Relaxed structures from a DFT study of O on As's site at the coherent twin boundary on (111) in BAs (F-43m); a rotation twin

They can include metastable forms, forms that only their symmetry keeps from distorting, and reference structures, such as a clean host or a free molecule. Many lattices were held, and may come from another functional. Learned potentials proposed many of the starting structures, and made any amorphous part.

A periodic cell with the fault and a point defect at one site (143 As, 144 B and 1 O atoms, charge +1), relaxed in r2SCAN:
288
Lattice="10.1538 -5.8623 0 0 11.7246 0 0 0 33.2042" pbc="T T T"
As 8.453 -2.94 2.065
As 3.371 -0.007 2.067
As 6.759 -0.008 2.058
As 10.143 -0.002 2.064
As 1.679 2.923 2.067
As 5.057 2.92 2.07
As 8.449 2.926 2.061
As 3.373 5.858 2.058
As 6.758 5.855 2.061
As 10.143 5.856 2.062
As 1.68 8.791 2.065
As 5.07 8.786 2.065
B 6.756 1.946 2.749
B 5.063 4.878 2.749
B 10.144 -3.919 2.763
B 5.067 -0.983 2.751
B 8.452 -0.984 2.751
B 3.36 1.94 2.773
B 10.141 1.956 2.76
B 1.682 4.88 2.751
B 8.451 4.879 2.751
B 3.373 7.812 2.751
B 6.764 7.806 2.76
B 1.677 10.745 2.763
As 10.139 -3.923 4.844
As 5.066 -0.985 4.821
As 8.451 -0.987 4.821
As 6.752 1.944 4.818
As 10.137 1.956 4.838
As 1.679 4.881 4.821
As 5.059 4.876 4.817
As 8.446 4.877 4.825
As 3.37 7.812 4.821
As 6.762 7.802 4.838
As 1.672 10.742 4.844
As 3.351 1.935 4.862
B 6.759 -1.964 5.514
B 10.146 -1.962 5.514
B 5.061 0.967 5.516
B 8.445 0.967 5.509
B 3.368 3.9 5.516
B 6.751 3.898 5.502
B 10.132 3.921 5.541
B 1.678 6.836 5.514
B 5.06 6.831 5.509
B 8.461 6.815 5.54
B 3.373 9.768 5.514
B 1.643 0.949 5.587
As 6.759 -1.965 7.581
As 10.146 -1.961 7.581
As 5.065 0.97 7.582
As 8.441 0.959 7.573
As 3.372 3.901 7.582
As 6.748 3.896 7.564
As 10.118 3.898 7.633
As 1.677 6.837 7.581
As 5.051 6.831 7.573
As 8.434 6.814 7.632
As 3.375 9.768 7.581
As 1.623 0.937 7.719
B 8.458 -2.94 8.265
B 3.376 -0.001 8.285
B 6.758 -0.015 8.27
B 10.14 -0.004 8.27
B 1.687 2.925 8.285
B 5.064 2.924 8.267
B 8.425 2.904 8.262
B 6.727 5.844 8.262
B 3.366 5.86 8.27
B 1.683 8.795 8.266
B 5.066 8.784 8.27
B 10.02 5.785 8.568
O 9.759 5.634 10.211
As 8.534 -3.022 10.338
As 8.436 2.943 10.342
As 6.766 5.834 10.342
As 1.65 8.902 10.338
As 5.087 -2.933 10.358
As 3.426 -0.014 10.364
As 6.805 -0.025 10.355
As 5.078 2.932 10.358
As 1.701 2.974 10.364
As 0.003 5.872 10.359
As 3.381 5.906 10.355
B 10.04 4.157 10.908
B 8.619 6.617 10.908
B 6.811 -2.006 11.056
B 3.391 -1.95 11.071
B 5.126 0.985 11.077
B 8.479 0.99 11.062
B 0.007 3.912 11.071
B 3.416 3.947 11.077
B 6.754 3.899 11.057
B 5.097 6.848 11.062
B 1.668 6.902 11.056
B 2.038 1.177 11.192
As 10.152 3.994 13.048
As 8.535 6.796 13.048
As 6.799 -1.957 13.115
As 3.402 -1.947 13.129
As 5.11 0.981 13.136
As 8.481 0.993 13.121
As 0.015 3.92 13.129
As 3.405 3.935 13.136
As 6.781 3.915 13.126
As 5.1 6.849 13.121
As 1.704 6.867 13.115
As 1.722 0.994 13.158
B 6.819 -3.918 13.764
B 1.712 -0.967 13.804
B 5.101 -0.978 13.814
B 8.48 -0.964 13.815
B 0.019 1.966 13.804
B 3.442 1.987 13.832
B 6.795 1.966 13.824
B 1.704 4.907 13.814
B 5.101 4.902 13.824
B 8.475 4.893 13.823
B 3.405 7.826 13.815
B 0.016 7.864 13.764
As 6.806 -3.911 15.86
As 1.706 -0.966 15.883
As 5.099 -0.972 15.886
As 8.479 -0.965 15.885
As 0.016 1.96 15.883
As 3.406 1.967 15.901
As 6.789 1.964 15.894
As 1.707 4.902 15.886
As 5.096 4.898 15.894
As 8.477 4.894 15.89
As 3.404 7.825 15.885
As 0.016 7.85 15.86
B 5.105 -2.93 16.561
B 8.481 -2.922 16.57
B 0.015 0.009 16.577
B 3.403 0.007 16.573
B 6.787 0.009 16.579
B 1.707 2.944 16.573
B 5.101 2.945 16.584
B 8.48 2.944 16.578
B 0.015 5.886 16.561
B 3.401 5.873 16.579
B 6.79 5.872 16.578
B 1.71 8.806 16.571
As 5.098 -2.927 18.642
As 8.476 -2.923 18.647
As 3.399 0.007 18.65
As 1.705 2.94 18.65
As 0.013 5.879 18.642
As 1.706 8.803 18.647
As 0.014 0.008 18.652
As 6.784 0.008 18.653
As 5.092 2.94 18.656
As 8.478 2.94 18.652
As 3.398 5.871 18.653
As 6.785 5.872 18.652
B 8.476 -4.876 19.342
B 3.401 -1.949 19.334
B 6.784 -1.948 19.339
B 1.706 0.985 19.34
B 5.09 0.984 19.341
B 8.475 0.986 19.341
B 0.013 3.92 19.334
B 3.397 3.917 19.341
B 6.785 3.918 19.342
B 1.705 6.849 19.339
B 5.091 6.847 19.341
B 0.015 9.779 19.342
As 8.472 -4.879 21.416
As 3.397 -1.949 21.412
As 6.78 -1.949 21.415
As 1.703 0.983 21.415
As 5.087 0.983 21.416
As 8.472 0.983 21.416
As 0.01 3.916 21.412
As 3.394 3.914 21.416
As 6.78 3.915 21.417
As 1.702 6.846 21.415
As 5.087 6.846 21.416
As 0.011 9.777 21.416
B 6.779 -3.903 22.106
B 1.703 -0.972 22.104
B 5.087 -0.972 22.105
B 8.471 -0.971 22.105
B 0.01 1.961 22.104
B 3.394 1.96 22.106
B 6.779 1.96 22.106
B 1.701 4.892 22.105
B 5.086 4.891 22.106
B 8.472 4.891 22.106
B 0.009 7.822 22.106
B 3.394 7.822 22.105
As 6.775 -3.905 24.18
As 1.699 -0.973 24.179
As 5.083 -0.974 24.179
As 8.468 -0.973 24.179
As 0.006 1.959 24.179
As 3.391 1.958 24.18
As 6.775 1.958 24.18
As 1.698 4.889 24.179
As 5.083 4.889 24.18
As 8.468 4.889 24.18
As 0.006 7.82 24.18
As 3.391 7.82 24.179
B 5.082 -2.928 24.871
B 8.467 -2.928 24.871
B 0.006 0.004 24.87
B 3.39 0.003 24.871
B 6.774 0.003 24.871
B 1.698 2.935 24.871
B 5.082 2.934 24.871
B 8.467 2.935 24.871
B 0.005 5.866 24.871
B 3.39 5.866 24.871
B 6.774 5.865 24.871
B 1.698 8.797 24.871
As 5.078 -2.93 26.967
As 8.463 -2.93 26.967
As 0.001 0.001 26.967
As 3.386 0.001 26.967
As 6.77 0.001 26.968
As 1.693 2.932 26.967
As 5.078 2.932 26.968
As 8.462 2.932 26.967
As 0.001 5.863 26.967
As 3.385 5.863 26.967
As 6.77 5.863 26.967
As 1.693 8.794 26.967
B 6.77 -3.908 27.663
B 1.693 -0.976 27.664
B 5.077 -0.977 27.664
B 8.462 -0.976 27.664
B 0.001 1.955 27.664
B 3.385 1.955 27.663
B 6.77 1.955 27.664
B 1.693 4.886 27.664
B 5.077 4.886 27.664
B 8.462 4.886 27.664
B 0.001 7.817 27.663
B 3.385 7.817 27.664
As 10.151 -3.909 29.735
As 5.074 -0.979 29.736
As 8.459 -0.979 29.735
As 3.381 1.953 29.735
As 6.766 1.952 29.735
As 10.151 1.953 29.734
As 1.689 4.884 29.735
As 5.073 4.884 29.735
As 8.458 4.883 29.735
As 3.382 7.815 29.735
As 6.767 7.815 29.734
As 1.69 10.746 29.735
B 6.766 -1.956 30.426
B 10.151 -1.955 30.427
B 1.689 0.975 30.426
B 5.073 0.975 30.427
B 8.458 0.976 30.425
B 3.38 3.906 30.427
B 6.764 3.906 30.428
B 10.15 3.907 30.426
B 1.689 6.839 30.426
B 5.074 6.838 30.425
B 8.458 6.837 30.426
B 3.381 9.769 30.428
As 6.764 -1.959 32.5
As 10.147 -1.957 32.503
As 1.685 0.973 32.5
As 5.068 0.972 32.501
As 8.454 0.974 32.499
As 3.376 3.904 32.501
As 6.759 3.903 32.503
As 10.146 3.905 32.5
As 1.685 6.837 32.5
As 5.07 6.836 32.499
As 8.455 6.835 32.5
As 3.378 9.767 32.503
B 8.455 -2.937 33.194
B 3.375 -0.004 33.195
B 6.762 -0.005 33.19
B 10.147 -0.001 33.193
B 1.684 2.926 33.195
B 5.064 2.924 33.197
B 8.453 2.927 33.191
B 3.377 5.859 33.19
B 6.762 5.858 33.191
B 10.146 5.858 33.192
B 1.684 8.792 33.194
B 5.072 8.788 33.193

A periodic cell with the fault and a point defect at one site (143 As, 144 B and 1 O atoms, charge +1), relaxed in r2SCAN:
288
Lattice="10.1538 -5.8623 0 0 11.7246 0 0 0 33.2042" pbc="T T T"
As 8.464 -2.96 2.061
As 3.384 -0.025 2.058
As 6.771 -0.024 2.054
As 1.69 2.903 2.061
As 5.071 2.904 2.063
As 8.461 2.908 2.056
As 0 5.837 2.053
As 3.383 5.838 2.054
As 6.77 5.837 2.058
As 1.693 8.771 2.056
As 5.083 8.766 2.063
As 0 11.701 2.058
B 5.08 -1.002 2.745
B 8.463 -1.005 2.744
B 6.768 1.93 2.745
B 1.691 4.857 2.744
B 5.074 4.86 2.745
B 0 7.79 2.743
B 3.386 7.792 2.745
B 0 1.924 2.761
B 3.376 1.923 2.762
B 8.462 4.862 2.75
B 6.778 7.785 2.761
B 1.692 10.725 2.75
As 5.081 -1.006 4.814
As 8.462 -1.01 4.815
As 0 1.915 4.843
As 3.369 1.913 4.845
As 6.767 1.927 4.815
As 1.691 4.852 4.815
As 5.073 4.856 4.814
As 8.464 4.855 4.825
As 0 7.783 4.812
As 3.386 7.789 4.815
As 6.784 7.776 4.844
As 1.689 10.718 4.825
B 6.772 -1.987 5.508
B 5.077 0.948 5.508
B 8.46 0.943 5.499
B 0 3.875 5.512
B 3.382 3.876 5.509
B 6.765 3.884 5.501
B 1.694 6.806 5.499
B 5.077 6.81 5.508
B 0 9.737 5.503
B 3.389 9.746 5.502
B 1.669 0.928 5.566
B 8.484 6.79 5.565
As 6.769 -1.989 7.576
As 8.454 0.936 7.564
As 5.083 0.95 7.575
As 10.152 3.831 7.566
As -0.001 3.876 7.583
As 3.383 3.874 7.576
As 6.764 3.883 7.567
As 1.699 6.799 7.564
As 5.069 6.813 7.575
As 3.388 9.745 7.567
As 1.654 0.903 7.676
As 8.498 6.765 7.675
B 8.441 2.881 8.241
B 1.71 8.744 8.241
B 8.46 -2.97 8.27
B 3.397 -0.018 8.268
B 6.77 -0.033 8.263
B 1.693 2.892 8.271
B 5.078 2.906 8.262
B 0 5.837 8.263
B 3.383 5.83 8.264
B 6.756 5.844 8.268
B 5.075 8.769 8.263
B 10.151 5.65 8.568
O 10.147 5.393 10.027
As 8.46 2.949 10.319
As 1.691 8.813 10.319
As 5.074 -2.923 10.355
As 8.474 -2.903 10.352
As 3.412 -0.016 10.352
As 6.782 0.013 10.351
As 10.153 0.013 10.354
As 5.078 2.939 10.355
As 1.68 2.959 10.352
As 6.738 5.846 10.352
As 3.37 5.876 10.351
B 10.151 4.124 10.775
B 6.748 -1.932 11.072
B 5.102 0.999 11.073
B 8.47 1.004 11.053
B -0.001 3.929 11.084
B 3.404 3.931 11.072
B 6.772 3.905 11.061
B 1.681 6.867 11.052
B 5.049 6.862 11.074
B 3.379 9.767 11.061
B 8.156 -4.709 11.176
B 1.996 1.154 11.176
As 10.153 4.017 12.993
As 3.383 -1.935 13.124
As 6.767 -1.92 13.133
As 5.085 1 13.134
As 8.466 1.014 13.114
As -0.001 3.945 13.138
As 3.385 3.942 13.133
As 6.769 3.927 13.124
As 1.686 6.877 13.114
As 5.067 6.863 13.134
As 8.463 -4.862 13.154
As 1.689 1 13.154
B 6.742 -3.864 13.829
B 1.688 -0.957 13.803
B 5.07 -0.952 13.823
B 8.461 -0.939 13.82
B -0.001 2 13.819
B 3.41 1.998 13.829
B 6.776 1.98 13.823
B 10.153 2.032 13.751
B 1.691 4.924 13.82
B 5.082 4.911 13.823
B 8.463 4.905 13.803
B 3.376 7.842 13.822
As 6.768 -3.882 15.901
As 1.688 -0.953 15.881
As 5.075 -0.952 15.894
As 8.461 -0.945 15.89
As -0.001 1.98 15.896
As 3.385 1.981 15.901
As 6.771 1.979 15.893
As 1.692 4.917 15.89
As 5.078 4.91 15.894
As 8.464 4.909 15.881
As 3.381 7.841 15.893
As -0.001 7.868 15.851
B 5.071 -2.905 16.583
B 8.461 -2.901 16.58
B -0.001 0.023 16.577
B 3.38 0.023 16.579
B 6.768 0.025 16.583
B 1.691 2.961 16.581
B 5.082 2.957 16.583
B 8.464 2.959 16.574
B -0.001 5.904 16.561
B 3.385 5.888 16.583
B 6.772 5.886 16.579
B 1.689 8.821 16.574
As 8.463 2.953 18.65
As 0 5.892 18.643
As 1.69 8.815 18.65
As 5.076 -2.911 18.657
As 8.462 -2.909 18.654
As 0 0.02 18.653
As 3.382 0.02 18.654
As 6.769 0.021 18.655
As 1.691 2.953 18.655
As 5.077 2.951 18.657
As 3.384 5.883 18.655
As 6.771 5.882 18.654
B 8.462 -4.865 19.343
B 3.382 -1.935 19.342
B 6.769 -1.934 19.344
B 1.691 0.997 19.343
B 5.076 0.996 19.344
B 8.461 0.999 19.341
B 0 3.934 19.337
B 3.384 3.928 19.344
B 6.771 3.928 19.342
B 1.692 6.861 19.341
B 5.077 6.858 19.344
B 0 9.79 19.343
As 8.462 -4.871 21.417
As 3.384 -1.94 21.417
As 6.769 -1.94 21.418
As 1.692 0.991 21.417
As 5.076 0.991 21.418
As 8.462 0.992 21.416
As 0 3.925 21.414
As 3.384 3.922 21.418
As 6.77 3.922 21.417
As 1.692 6.854 21.416
As 5.077 6.853 21.418
As 0 9.785 21.417
B 6.769 -3.895 22.107
B 1.692 -0.964 22.107
B 5.076 -0.965 22.107
B 8.461 -0.963 22.106
B 0 1.969 22.105
B 3.384 1.967 22.107
B 6.769 1.967 22.106
B 1.692 4.899 22.106
B 5.077 4.898 22.107
B 8.462 4.898 22.107
B 0 7.83 22.107
B 3.384 7.829 22.106
As 6.769 -3.901 24.18
As 1.692 -0.97 24.18
As 5.077 -0.97 24.18
As 8.462 -0.97 24.179
As 0 1.962 24.179
As 3.384 1.961 24.18
As 6.769 1.961 24.18
As 1.692 4.892 24.179
As 5.077 4.892 24.18
As 8.462 4.892 24.18
As 0 7.823 24.18
As 3.385 7.823 24.18
B 5.077 -2.926 24.871
B 8.461 -2.925 24.871
B 0 0.006 24.87
B 3.385 0.005 24.871
B 6.769 0.006 24.871
B 1.692 2.937 24.871
B 5.077 2.937 24.871
B 8.461 2.937 24.871
B 0 5.868 24.871
B 3.384 5.868 24.871
B 6.769 5.868 24.871
B 1.692 8.799 24.871
As 8.461 -2.933 26.966
As 3.385 -0.002 26.967
As 6.769 -0.002 26.966
As 1.692 2.929 26.966
As 5.077 2.929 26.966
As 8.461 2.929 26.966
As 0 5.86 26.966
As 3.384 5.86 26.966
As 6.769 5.86 26.967
As 1.692 8.792 26.966
As 5.077 8.791 26.966
As 0 11.723 26.966
B 5.077 -0.98 27.662
B 8.462 -0.98 27.662
B 0 1.951 27.661
B 3.385 1.951 27.662
B 6.769 1.951 27.662
B 1.692 4.882 27.662
B 5.077 4.882 27.662
B 8.461 4.882 27.662
B 0 7.813 27.662
B 3.385 7.813 27.662
B 6.769 7.813 27.662
B 1.693 10.744 27.662
As 5.078 -0.987 29.733
As 8.462 -0.987 29.733
As 0 1.944 29.732
As 3.384 1.944 29.732
As 6.769 1.945 29.732
As 1.692 4.876 29.733
As 5.076 4.875 29.733
As 8.461 4.875 29.733
As 0 7.807 29.732
As 3.385 7.807 29.733
As 6.769 7.807 29.732
As 1.693 10.738 29.733
B 6.77 -1.966 30.424
B 1.692 0.966 30.423
B 5.077 0.966 30.423
B 8.462 0.967 30.422
B 0 3.897 30.423
B 3.384 3.897 30.424
B 6.768 3.897 30.424
B 1.692 6.829 30.422
B 5.077 6.829 30.423
B 8.462 6.828 30.423
B 0 9.76 30.423
B 3.386 9.759 30.424
As 6.771 -1.972 32.498
As 1.692 0.959 32.496
As 5.077 0.959 32.497
As 8.462 0.961 32.495
As 0 3.89 32.497
As 3.383 3.89 32.498
As 6.767 3.89 32.499
As 1.692 6.823 32.495
As 5.077 6.822 32.497
As 8.462 6.821 32.496
As 0 9.754 32.496
As 3.387 9.753 32.499
B 8.463 -2.952 33.19
B 3.385 -0.018 33.188
B 6.77 -0.018 33.186
B 1.691 2.91 33.19
B 5.073 2.911 33.191
B 8.461 2.914 33.187
B 0 5.844 33.185
B 3.384 5.844 33.186
B 6.77 5.844 33.188
B 1.693 8.776 33.187
B 5.081 8.773 33.191
B 0 11.707 33.188

A periodic cell with the fault and a point defect at one site (143 As, 144 B and 1 O atoms, charge +1), relaxed in r2SCAN:
288
Lattice="10.1538 -5.8623 0 0 11.7246 0 0 0 33.2042" pbc="T T T"
As 5.079 -2.932 2.049
As 8.463 -2.93 2.049
As 0.002 -0.001 2.048
As 3.389 -0.001 2.045
As 6.772 0 2.048
As 1.695 2.931 2.048
As 5.08 2.931 2.049
As 8.463 2.929 2.048
As 0.002 5.861 2.048
As 3.386 5.861 2.048
As 6.769 5.862 2.049
As 1.695 8.791 2.045
B 6.773 -3.91 2.739
B 1.697 -0.979 2.73
B 5.081 -0.977 2.739
B 8.463 -0.976 2.742
B 0.002 1.954 2.735
B 3.387 1.953 2.736
B 6.771 1.954 2.741
B 1.694 4.885 2.741
B 5.077 4.884 2.742
B 8.463 4.885 2.735
B 0.003 7.816 2.736
B 3.387 7.814 2.738
As 6.766 -3.906 4.815
As 1.702 -0.982 4.801
As 5.081 -0.978 4.809
As 8.463 -0.974 4.814
As 0.003 1.958 4.809
As 3.393 1.955 4.809
As 6.771 1.954 4.814
As 1.694 4.884 4.814
As 5.075 4.883 4.814
As 8.46 4.881 4.809
As 0.003 7.808 4.809
As 3.387 7.813 4.809
B 8.468 -4.888 5.484
B 3.393 -1.959 5.498
B 6.773 -1.952 5.506
B 1.696 0.972 5.473
B 5.08 0.975 5.506
B 8.463 0.981 5.511
B -0.001 3.911 5.506
B 3.383 3.905 5.511
B 6.767 3.908 5.506
B 1.696 6.838 5.506
B 5.077 6.836 5.506
B 0.007 9.77 5.473
As 8.443 -4.875 7.593
As 3.394 -1.96 7.566
As 6.767 -1.948 7.577
As 1.722 0.983 7.571
As 5.079 0.975 7.578
As 8.464 0.986 7.585
As 0.001 3.913 7.576
As 3.378 3.901 7.585
As 6.765 3.904 7.576
As 1.695 6.839 7.578
As 5.071 6.838 7.577
As 0.009 9.741 7.571
B 0.011 -0.007 7.936
B 5.081 -2.934 8.272
B 8.462 -2.92 8.268
B 3.397 -0.021 8.275
B 6.773 0.007 8.276
B 1.675 2.928 8.281
B 5.073 2.926 8.277
B 8.456 2.948 8.281
B 0.002 5.868 8.276
B 3.381 5.855 8.276
B 6.76 5.857 8.268
B 1.716 8.793 8.275
As 5.089 -2.939 10.365
As 8.47 -2.906 10.358
As 3.378 -0.035 10.367
As 6.783 0.04 10.366
As 1.62 2.801 10.369
As 5.073 2.923 10.368
As 8.538 3.059 10.369
As 3.357 5.83 10.366
As 6.751 5.842 10.357
As 0.005 5.87 10.368
As 1.719 8.815 10.367
O 0.409 -0.237 10.689
B 3.419 -1.975 11.062
B 6.757 -1.929 11.075
B 1.515 0.671 11.061
B 5.061 0.975 11.068
B 8.499 1.046 11.063
B 3.343 3.841 11.063
B 0.007 3.905 11.069
B 6.776 3.903 11.069
B 5.049 6.837 11.075
B 1.686 6.853 11.068
B 0.176 10.076 11.061
B 8.17 -4.717 11.186
As 3.389 -1.958 13.14
As 6.769 -1.943 13.14
As 1.676 0.939 13.14
As 5.073 0.976 13.133
As 8.468 0.993 13.129
As 0.001 3.908 13.135
As 3.374 3.893 13.129
As 6.77 3.907 13.135
As 1.69 6.842 13.133
As 5.067 6.833 13.14
As 0.024 9.802 13.14
As 8.464 -4.887 13.165
B 6.742 -3.893 13.835
B 5.074 -0.974 13.831
B 8.466 -0.968 13.821
B 3.372 1.942 13.813
B 0.006 1.957 13.828
B 6.768 1.954 13.822
B 1.691 4.885 13.822
B 5.071 4.876 13.821
B 8.462 4.877 13.829
B 0.004 7.833 13.813
B 3.379 7.816 13.831
B 1.703 -0.984 13.874
As 6.765 -3.907 15.907
As 10.152 -3.91 15.902
As 1.701 -0.983 15.926
As 5.077 -0.976 15.903
As 8.462 -0.973 15.895
As 3.378 1.948 15.893
As 6.767 1.954 15.896
As 1.691 4.886 15.896
As 5.073 4.881 15.896
As 8.461 4.887 15.902
As 0.001 7.824 15.892
As 3.382 7.814 15.903
B 5.071 -2.929 16.591
B 8.46 -2.929 16.587
B 0.001 -0.002 16.593
B 3.387 0.001 16.6
B 6.769 0.001 16.588
B 1.69 2.931 16.585
B 5.072 2.927 16.583
B 8.46 2.931 16.585
B 0 5.867 16.583
B 3.383 5.86 16.588
B 6.766 5.861 16.587
B 1.692 8.79 16.6
As 10.152 -5.862 18.664
As 5.076 -2.931 18.664
As 8.46 -2.93 18.661
As 3.387 0.001 18.668
As 6.769 0.001 18.661
As 1.691 2.931 18.659
As 5.074 2.929 18.658
As 8.46 2.931 18.659
As -0.001 5.864 18.658
As 3.383 5.86 18.661
As 6.767 5.862 18.661
As 1.691 8.79 18.668
B 10.153 -1.953 19.347
B 8.461 0.977 19.349
B 3.383 3.907 19.349
B 6.767 3.907 19.347
B 5.075 6.838 19.35
B 8.459 6.839 19.35
B 3.383 -1.954 19.353
B 6.768 -1.954 19.35
B 1.691 0.977 19.351
B 5.078 0.977 19.353
B 10.152 3.907 19.351
B 1.691 6.837 19.353
As 8.46 -4.885 21.422
As 3.384 -1.954 21.424
As 6.769 -1.954 21.423
As 1.691 0.978 21.423
As 5.078 0.978 21.424
As 8.461 0.977 21.422
As -0.001 3.909 21.421
As 3.384 3.907 21.422
As 6.768 3.908 21.421
As 10.153 3.908 21.423
As 1.692 6.838 21.424
As 5.076 6.839 21.423
B 6.768 -3.908 22.111
B 10.152 -3.908 22.111
B 1.691 -0.977 22.111
B 5.077 -0.977 22.112
B 8.461 -0.977 22.111
B 3.384 1.954 22.112
B 6.769 1.954 22.112
B 1.691 4.884 22.112
B 5.076 4.884 22.111
B 8.46 4.885 22.11
B -0.001 7.816 22.112
B 3.384 7.816 22.112
As 6.769 -3.908 24.182
As 1.692 -0.977 24.182
As 5.077 -0.977 24.183
As 8.462 -0.977 24.182
As 0 1.954 24.182
As 3.385 1.954 24.182
As 6.77 1.955 24.182
As 1.692 4.885 24.182
As 5.077 4.885 24.182
As 8.461 4.885 24.182
As 0 7.816 24.182
As 3.385 7.816 24.183
B 5.077 -2.931 24.873
B 8.461 -2.931 24.872
B -0.001 0 24.872
B 3.384 0 24.872
B 6.769 0 24.872
B 1.692 2.931 24.872
B 5.077 2.931 24.872
B 8.461 2.931 24.872
B 0 5.862 24.873
B 3.384 5.862 24.872
B 6.769 5.862 24.872
B 1.692 8.793 24.872
As 5.078 -2.931 26.966
As 8.462 -2.931 26.966
As 0 0 26.966
As 3.385 0 26.966
As 6.77 0 26.966
As 1.693 2.931 26.966
As 5.077 2.931 26.966
As 8.462 2.931 26.966
As 0 5.862 26.966
As 3.385 5.862 26.966
As 6.77 5.862 26.966
As 1.693 8.793 26.966
B 6.77 -3.908 27.661
B 1.693 -0.977 27.66
B 5.078 -0.977 27.66
B 8.462 -0.977 27.66
B 0.001 1.954 27.66
B 3.385 1.954 27.66
B 6.77 1.954 27.66
B 1.693 4.885 27.66
B 5.078 4.885 27.66
B 8.462 4.885 27.66
B 0.001 7.817 27.66
B 3.385 7.816 27.66
As 6.77 -3.908 29.729
As 1.693 -0.977 29.729
As 5.078 -0.977 29.729
As 8.462 -0.977 29.729
As 0.001 1.954 29.729
As 3.386 1.954 29.729
As 6.77 1.954 29.729
As 1.693 4.885 29.729
As 5.078 4.885 29.729
As 8.463 4.885 29.729
As 0.001 7.816 29.729
As 3.386 7.816 29.729
B 8.463 -4.885 30.418
B 3.386 -1.954 30.418
B 6.77 -1.954 30.419
B 1.693 0.977 30.418
B 5.078 0.977 30.418
B 8.463 0.977 30.418
B 0.001 3.908 30.418
B 3.386 3.908 30.418
B 6.77 3.908 30.418
B 1.694 6.839 30.418
B 5.078 6.839 30.419
B 0.001 9.771 30.418
As 8.463 -4.885 32.49
As 3.387 -1.955 32.49
As 6.771 -1.954 32.49
As 1.694 0.977 32.49
As 5.079 0.977 32.489
As 8.463 0.977 32.49
As 0.001 3.908 32.49
As 3.387 3.908 32.49
As 6.771 3.908 32.49
As 1.694 6.838 32.489
As 5.078 6.839 32.49
As 0.002 9.77 32.49
B 5.08 -2.932 33.181
B 8.463 -2.931 33.181
B 0.002 0 33.179
B 3.387 0 33.178
B 6.771 0 33.181
B 1.694 2.931 33.18
B 5.079 2.931 33.181
B 8.463 2.931 33.18
B 0.002 5.862 33.18
B 3.386 5.861 33.181
B 6.77 5.862 33.18
B 1.694 8.792 33.178
